crystal & space group & theory & result \\
\hline
SnAs$_2$O$_4$ & P2$_1$/c & r2SCAN meta-GGA & u$_{rms}$(O) along a at 298 K 0.136 angstrom; r.m.s. amplitude of vibration of oxygen parallel to the b axis at 298 K 0.140 angstrom; 298 K rms displacement ⟨u_c²⟩^(1/2) of oxygen atoms 0.154 angstrom \\
Ca$_4$TiN$_4$ (calcium titanium nitride) & P-1 & r2SCAN meta-GGA & u$_{rms}$(N) along a at 298 K 0.087 angstrom; r.m.s. amplitude of vibration of nitrogen parallel to the b axis at 298 K 0.084 angstrom; 298 K rms displacement ⟨u_c²⟩^(1/2) of nitrogen atoms 0.086 angstrom \\
Sr2FeAlO6 & P4/mmm & r²SCAN+U & 298 K rms displacement ⟨u_c²⟩^(1/2) of strontium atoms 0.072 angstrom; 298 K rms displacement ⟨u_⊥c²⟩^(1/2) of strontium atoms 0.072 angstrom; 298 K rms displacement ⟨u_c²⟩^(1/2) of iron atoms 0.052 angstrom; 298 K rms displacement ⟨u_⊥c²⟩^(1/2) of iron atoms 0.054 angstrom; 298 K rms displacement ⟨u_c²⟩^(1/2) of aluminum atoms 0.065 angstrom; 298 K rms displacement ⟨u_⊥c²⟩^(1/2) of aluminum atoms 0.061 angstrom \\
TlSc$_3$B$_4$O$_{12}$ & R32 & r2SCAN meta-GGA & 298 K rms displacement ⟨u_c²⟩^(1/2) of oxygen atoms 0.101 angstrom; 298 K rms displacement ⟨u_⊥c²⟩^(1/2) of oxygen atoms 0.084 angstrom \\
InNi$_2$SbO$_6$ & R3 & r²SCAN+U & 298 K rms displacement ⟨u_c²⟩^(1/2) of oxygen atoms 0.074 angstrom; 298 K rms displacement ⟨u_⊥c²⟩^(1/2) of oxygen atoms 0.069 angstrom \\
Sr3MnN3 & Cmcm & r2SCAN meta-GGA & u$_{rms}$(Sr) along a at 298 K 0.093 angstrom; r.m.s. amplitude of vibration of strontium parallel to the b axis at 298 K 0.088 angstrom; 298 K rms displacement ⟨u_c²⟩^(1/2) of strontium atoms 0.084 angstrom; u$_{rms}$(Mn) along a at 298 K 0.079 angstrom; r.m.s. amplitude of vibration of manganese parallel to the b axis at 298 K 0.068 angstrom; 298 K rms displacement ⟨u_c²⟩^(1/2) of manganese atoms 0.074 angstrom \\
AlCuSeS & I2$_1$2$_1$2$_1$ & r2SCAN meta-GGA & u$_{rms}$(Cu) along a at 298 K 0.123 angstrom; r.m.s. amplitude of vibration of copper parallel to the b axis at 298 K 0.128 angstrom; 298 K rms displacement ⟨u_c²⟩^(1/2) of copper atoms 0.125 angstrom; u$_{rms}$(Al) along a at 298 K 0.095 angstrom; r.m.s. amplitude of vibration of aluminum parallel to the b axis at 298 K 0.092 angstrom; 298 K rms displacement ⟨u_c²⟩^(1/2) of aluminum atoms 0.091 angstrom \\
CsSc5S8 & C2/m & r2SCAN meta-GGA & u$_{rms}$(S) along a at 298 K 0.090 angstrom; r.m.s. amplitude of vibration of sulfur parallel to the b axis at 298 K 0.086 angstrom; 298 K rms displacement ⟨u_c²⟩^(1/2) of sulfur atoms 0.094 angstrom \\
monoclinic copper oxoselenite & - & r2SCAN meta-GGA & u$_{rms}$(Cu) along a at 298 K 0.092 angstrom; r.m.s. amplitude of vibration of copper parallel to the b axis at 298 K 0.081 angstrom; 298 K rms displacement ⟨u_c²⟩^(1/2) of copper atoms 0.090 angstrom; u$_{rms}$(Se) along a at 298 K 0.088 angstrom; r.m.s. amplitude of vibration of selenium parallel to the b axis at 298 K 0.082 angstrom; 298 K rms displacement ⟨u_c²⟩^(1/2) of selenium atoms 0.095 angstrom \\
Na$_5$UO$_6$ (sodium uranium oxide) & C2/m & r2SCAN meta-GGA & u$_{rms}$(Na) along a at 298 K 0.137 angstrom; r.m.s. amplitude of vibration of sodium parallel to the b axis at 298 K 0.107 angstrom; 298 K rms displacement ⟨u_c²⟩^(1/2) of sodium atoms 0.136 angstrom; u$_{rms}$(U) along a at 298 K 0.069 angstrom; r.m.s. amplitude of vibration of uranium parallel to the b axis at 298 K 0.069 angstrom; 298 K rms displacement ⟨u_c²⟩^(1/2) of uranium atoms 0.069 angstrom \\
gadolinium disilicate & P2$_1$/c & r2SCAN meta-GGA & u$_{rms}$(Gd) along a at 298 K 0.085 angstrom; r.m.s. amplitude of vibration of gadolinium parallel to the b axis at 298 K 0.066 angstrom; 298 K rms displacement ⟨u_c²⟩^(1/2) of gadolinium atoms 0.069 angstrom; u$_{rms}$(Si) along a at 298 K 0.064 angstrom; r.m.s. amplitude of vibration of silicon parallel to the b axis at 298 K 0.067 angstrom; 298 K rms displacement ⟨u_c²⟩^(1/2) of silicon atoms 0.070 angstrom \\
TbO$_2$H$_2$Cl & P2$_1$/m & r²SCAN+rVV10 & u$_{rms}$(Tb) along a at 298 K 0.078 angstrom; r.m.s. amplitude of vibration of terbium parallel to the b axis at 298 K 0.065 angstrom; 298 K rms displacement ⟨u_c²⟩^(1/2) of terbium atoms 0.086 angstrom; u$_{rms}$(O) along a at 298 K 0.087 angstrom; r.m.s. amplitude of vibration of oxygen parallel to the b axis at 298 K 0.088 angstrom; 298 K rms displacement ⟨u_c²⟩^(1/2) of oxygen atoms 0.090 angstrom \\
brownmillerite-type GaFeCa$_2$O$_5$ & - & r²SCAN+U & u$_{rms}$(Ca) along a at 298 K 0.099 angstrom; r.m.s. amplitude of vibration of calcium parallel to the b axis at 298 K 0.077 angstrom; 298 K rms displacement ⟨u_c²⟩^(1/2) of calcium atoms 0.083 angstrom; u$_{rms}$(Fe) along a at 298 K 0.061 angstrom; r.m.s. amplitude of vibration of iron parallel to the b axis at 298 K 0.091 angstrom; 298 K rms displacement ⟨u_c²⟩^(1/2) of iron atoms 0.060 angstrom \\
SrGa$_2$Te$_4$ (strontium gallium telluride) & Cccm & r²SCAN+rVV10 & u$_{rms}$(Sr) along a at 298 K 0.149 angstrom; r.m.s. amplitude of vibration of strontium parallel to the b axis at 298 K 0.122 angstrom; 298 K rms displacement ⟨u_c²⟩^(1/2) of strontium atoms 0.121 angstrom; u$_{rms}$(Ga) along a at 298 K 0.098 angstrom; r.m.s. amplitude of vibration of gallium parallel to the b axis at 298 K 0.123 angstrom; 298 K rms displacement ⟨u_c²⟩^(1/2) of gallium atoms 0.125 angstrom \\
Ca$_5$Sn$_2$P$_6$ (calcium tin phosphide) & Pbam & r2SCAN meta-GGA & u$_{rms}$(Ca) along a at 298 K 0.103 angstrom; r.m.s. amplitude of vibration of calcium parallel to the b axis at 298 K 0.102 angstrom; 298 K rms displacement ⟨u_c²⟩^(1/2) of calcium atoms 0.108 angstrom; u$_{rms}$(Sn) along a at 298 K 0.086 angstrom; r.m.s. amplitude of vibration of tin parallel to the b axis at 298 K 0.092 angstrom; 298 K rms displacement ⟨u_c²⟩^(1/2) of tin atoms 0.085 angstrom \\
Gd$_3$Y$_{13}$O$_{24}$ (gadolinium yttrium oxide) & C2 & r2SCAN meta-GGA & u$_{rms}$(O) along a at 298 K 0.075 angstrom; r.m.s. amplitude of vibration of oxygen parallel to the b axis at 298 K 0.075 angstrom; 298 K rms displacement ⟨u_c²⟩^(1/2) of oxygen atoms 0.075 angstrom \\
SrAl2TeO6 & C2/c & r2SCAN meta-GGA & u$_{rms}$(Te) along a at 298 K 0.080 angstrom; r.m.s. amplitude of vibration of tellurium parallel to the b axis at 298 K 0.069 angstrom; 298 K rms displacement ⟨u_c²⟩^(1/2) of tellurium atoms 0.077 angstrom; u$_{rms}$(O) along a at 298 K 0.095 angstrom; r.m.s. amplitude of vibration of oxygen parallel to the b axis at 298 K 0.103 angstrom; 298 K rms displacement ⟨u_c²⟩^(1/2) of oxygen atoms 0.085 angstrom \\
MgBa$_3$Sb$_2$O$_9$ & P-3m1 & r2SCAN meta-GGA & 298 K rms displacement ⟨u_c²⟩^(1/2) of oxygen atoms 0.084 angstrom; 298 K rms displacement ⟨u_⊥c²⟩^(1/2) of oxygen atoms 0.083 angstrom \\
Sr$_2$NiSe$_3$O$_9$ & P-1 & r²SCAN+U & u$_{rms}$(Se) along a at 298 K 0.096 angstrom; r.m.s. amplitude of vibration of selenium parallel to the b axis at 298 K 0.088 angstrom; 298 K rms displacement ⟨u_c²⟩^(1/2) of selenium atoms 0.091 angstrom; u$_{rms}$(O) along a at 298 K 0.121 angstrom; r.m.s. amplitude of vibration of oxygen parallel to the b axis at 298 K 0.122 angstrom; 298 K rms displacement ⟨u_c²⟩^(1/2) of oxygen atoms 0.120 angstrom \\
La$_2$MgS$_4$ (lanthanum magnesium sulfide) & Pnma & r²SCAN+rVV10 & u$_{rms}$(La) along a at 298 K 0.111 angstrom; r.m.s. amplitude of vibration of lanthanum parallel to the b axis at 298 K 0.102 angstrom; 298 K rms displacement ⟨u_c²⟩^(1/2) of lanthanum atoms 0.111 angstrom; u$_{rms}$(Mg) along a at 298 K 0.134 angstrom; r.m.s. amplitude of vibration of magnesium parallel to the b axis at 298 K 0.132 angstrom; 298 K rms displacement ⟨u_c²⟩^(1/2) of magnesium atoms 0.096 angstrom \\
CuAl2-type NiTa$_2$ & - & r2SCAN meta-GGA & 298 K rms displacement ⟨u_c²⟩^(1/2) of tantalum atoms 0.062 angstrom; 298 K rms displacement ⟨u_⊥c²⟩^(1/2) of tantalum atoms 0.063 angstrom; 298 K rms displacement ⟨u_c²⟩^(1/2) of nickel atoms 0.055 angstrom; 298 K rms displacement ⟨u_⊥c²⟩^(1/2) of nickel atoms 0.063 angstrom \\
CuMn$_2$P$_3$O$_{12}$ & P-1 & r²SCAN+U & u$_{rms}$(Cu) along a at 298 K 0.072 angstrom; r.m.s. amplitude of vibration of copper parallel to the b axis at 298 K 0.113 angstrom; 298 K rms displacement ⟨u_c²⟩^(1/2) of copper atoms 0.094 angstrom; u$_{rms}$(Mn) along a at 298 K 0.065 angstrom; r.m.s. amplitude of vibration of manganese parallel to the b axis at 298 K 0.071 angstrom; 298 K rms displacement ⟨u_c²⟩^(1/2) of manganese atoms 0.070 angstrom \\
MgCdZn$_2$O$_4$ (magnesium cadmium zinc oxide) & I-42m & r2SCAN meta-GGA & 298 K rms displacement ⟨u_c²⟩^(1/2) of magnesium atoms 0.092 angstrom; 298 K rms displacement ⟨u_⊥c²⟩^(1/2) of magnesium atoms 0.085 angstrom; 298 K rms displacement ⟨u_c²⟩^(1/2) of cadmium atoms 0.111 angstrom; 298 K rms displacement ⟨u_⊥c²⟩^(1/2) of cadmium atoms 0.095 angstrom; 298 K rms displacement ⟨u_c²⟩^(1/2) of zinc atoms 0.098 angstrom; 298 K rms displacement ⟨u_⊥c²⟩^(1/2) of zinc atoms 0.090 angstrom \\
manganotantalite (manganese(II) tantalate) & - & r²SCAN+U & u$_{rms}$(O) along a at 298 K 0.079 angstrom; r.m.s. amplitude of vibration of oxygen parallel to the b axis at 298 K 0.079 angstrom; 298 K rms displacement ⟨u_c²⟩^(1/2) of oxygen atoms 0.075 angstrom \\
Cs4BiSbCl12 & I41/amd & r²SCAN+rVV10 & 298 K rms displacement ⟨u_c²⟩^(1/2) of cesium atoms 0.168 angstrom; 298 K rms displacement ⟨u_⊥c²⟩^(1/2) of cesium atoms 0.168 angstrom; 298 K rms displacement ⟨u_c²⟩^(1/2) of bismuth atoms 0.131 angstrom; 298 K rms displacement ⟨u_⊥c²⟩^(1/2) of bismuth atoms 0.147 angstrom; 298 K rms displacement ⟨u_c²⟩^(1/2) of antimony atoms 0.140 angstrom; 298 K rms displacement ⟨u_⊥c²⟩^(1/2) of antimony atoms 0.141 angstrom \\
TiVO$_4$ (titanium vanadium oxide) & C2/m & r²SCAN+U & u$_{rms}$(O) along a at 298 K 0.082 angstrom; r.m.s. amplitude of vibration of oxygen parallel to the b axis at 298 K 0.088 angstrom; 298 K rms displacement ⟨u_c²⟩^(1/2) of oxygen atoms 0.080 angstrom \\
KMoO$_6$As & Pnma & r2SCAN meta-GGA & u$_{rms}$(As) along a at 298 K 0.075 angstrom; r.m.s. amplitude of vibration of arsenic parallel to the b axis at 298 K 0.065 angstrom; 298 K rms displacement ⟨u_c²⟩^(1/2) of arsenic atoms 0.083 angstrom; u$_{rms}$(O) along a at 298 K 0.106 angstrom; r.m.s. amplitude of vibration of oxygen parallel to the b axis at 298 K 0.110 angstrom; 298 K rms displacement ⟨u_c²⟩^(1/2) of oxygen atoms 0.105 angstrom \\
In(TeO3)F & P21/c & r²SCAN+rVV10 & u$_{rms}$(O) along a at 298 K 0.122 angstrom; r.m.s. amplitude of vibration of oxygen parallel to the b axis at 298 K 0.098 angstrom; 298 K rms displacement ⟨u_c²⟩^(1/2) of oxygen atoms 0.096 angstrom; u$_{rms}$(F) along a at 298 K 0.102 angstrom; r.m.s. amplitude of vibration of fluorine parallel to the b axis at 298 K 0.126 angstrom; 298 K rms displacement ⟨u_c²⟩^(1/2) of fluorine atoms 0.158 angstrom \\
ZnTiB$_2$O$_6$ & P2$_1$/c & r2SCAN meta-GGA & u$_{rms}$(Zn) along a at 298 K 0.088 angstrom; r.m.s. amplitude of vibration of zinc parallel to the b axis at 298 K 0.080 angstrom; 298 K rms displacement ⟨u_c²⟩^(1/2) of zinc atoms 0.081 angstrom; u$_{rms}$(Ti) along a at 298 K 0.066 angstrom; r.m.s. amplitude of vibration of titanium parallel to the b axis at 298 K 0.065 angstrom; 298 K rms displacement ⟨u_c²⟩^(1/2) of titanium atoms 0.066 angstrom \\
BaSbSe$_2$F & P-1 & r²SCAN+rVV10 & u$_{rms}$(Ba) along a at 298 K 0.096 angstrom; r.m.s. amplitude of vibration of barium parallel to the b axis at 298 K 0.098 angstrom; 298 K rms displacement ⟨u_c²⟩^(1/2) of barium atoms 0.128 angstrom; u$_{rms}$(Sb) along a at 298 K 0.128 angstrom; r.m.s. amplitude of vibration of antimony parallel to the b axis at 298 K 0.135 angstrom; 298 K rms displacement ⟨u_c²⟩^(1/2) of antimony atoms 0.132 angstrom \\
ScGaAl2S6 & C2/c & r2SCAN meta-GGA & u$_{rms}$(Al) along a at 298 K 0.091 angstrom; r.m.s. amplitude of vibration of aluminum parallel to the b axis at 298 K 0.096 angstrom; 298 K rms displacement ⟨u_c²⟩^(1/2) of aluminum atoms 0.090 angstrom; u$_{rms}$(S) along a at 298 K 0.108 angstrom; r.m.s. amplitude of vibration of sulfur parallel to the b axis at 298 K 0.100 angstrom; 298 K rms displacement ⟨u_c²⟩^(1/2) of sulfur atoms 0.091 angstrom \\
Sc-Sn compound ScSn$_2$ & I4$_1$/amd & r2SCAN meta-GGA & 298 K rms displacement ⟨u_c²⟩^(1/2) of scandium atoms 0.092 angstrom; 298 K rms displacement ⟨u_⊥c²⟩^(1/2) of scandium atoms 0.092 angstrom; 298 K rms displacement ⟨u_c²⟩^(1/2) of tin atoms 0.104 angstrom; 298 K rms displacement ⟨u_⊥c²⟩^(1/2) of tin atoms 0.090 angstrom \\